{"formula": "bare Rh(111) facet", "case": "reaction NH2* → NH* + H* (ligand's decomposition on a metal; following NH3 → NH2* + H), in-plane supercell area 0.99 nm²", "xc": "r2SCAN+rVV10", "remark": "r2SCAN+rVV10's magnetism here may be an artefact", "Bader charge of the reacting N atom at the transition state [e]": -0.95, "Bader charge of the reacting H atom at the transition state [e]": 0.13}
{"formula": "cubic diamond (carbon)", "case": "hydrogen-magnesium pair (H_{i}–Mg_{C}), Q = 0, S = 1/2, point group ~Cs", "xc": "r2SCAN on HSE06 geometries", "net spin on all the C atoms [electrons]": 0.94, "net spin on all the H atoms [electrons]": 0.01, "net spin on all the Mg atoms [electrons]": 0.05}
{"formula": "argutite (germanium dioxide)", "case": "iron replacing germanium, spin-polarized, total moment 2 μB at charge state 0 and 3 μB at charge state -1, not the lowest-energy structure but a metastable one at charge state -1", "xc": "DD-r2SCAN + one-dimensional multiphonon theory with HSE06 coupling", "remark": "a lower electronic state was found; other routes probably dominate; such values missed their lab check badly, and real capture can be far faster", "direct multiphonon capture cross-section at 300 K (hole capture at charge -1) [cm²]": 6.8e-22}
{"formula": "bare (0001)-oriented cobalt surface", "case": "N atom (in C5H16NSi2; bonded to H and 2 Si, and to Co of the surface) of reacted SiMe3(NHSiMe3) (split into C5H16NSi2 (on Co) and CH3 (on Co)), 0.68 nm⁻² coverage", "xc": "PBEsol ΔSCF on r2SCAN+rVV10 geometries", "remark": "not checked against measurements; other products may be lower", "core-level N 1s binding-energy shift (relative to N bonded to H and 2 Si in gaseous SiMe3(NHSiMe3), after adding the adsorbate-free surface's work function) [eV]": -0.17}